First-principles data

## TlCuThTe₃ (Cmcm, no. 63)
hybrid DFT (HSE06) results
calculated minimum direct band gap: 1.71 eV

## CsKPtP₂ (Pmma, no. 51)
hybrid DFT (HSE06) results
calculated minimum direct band gap: 1.47 eV

## BaAuF₇ (P1̄, no. 2)
hybrid DFT (HSE06) results
calculated minimum direct band gap: 3.21 eV

## SrCa₂SnS₄ (R3̄m, no. 166)
hybrid DFT (HSE06) results
calculated minimum direct band gap: 2.38 eV